Compound & Symmetry & Case & Functional & Remark & Result \\
\hline
Zr$_4$CuP & P4/mcc & dilute B$_{\mathrm{P}}$ & DFT (r2SCAN) & - & solution energy at the solubility limit 0.17 eV; ΔV -4.4 Å³ per solute atom \\
CoGa3 & P42/mnm & dilute Sn solute & DFT (r2SCAN) & it replaces Ga & solution energy at the solubility limit 0.60 eV; ΔV 4.3 Å³ per solute atom \\
CaLa2Mg3 & P4/mmm & dilute Cu solute & DFT (r2SCAN) & it replaces Mg & solution energy at the solubility limit 0.33 eV; ΔV -18.6 Å³ per solute atom \\
B2 RuAl & Pm$\bar{3}$m & dilute limit of Mn doping & DFT (r2SCAN) & it replaces Al & solution energy at the solubility limit 0.14 eV; ΔV -0.2 Å³ per solute atom; solute magnetic moment 3.0 Bohr magnetons \\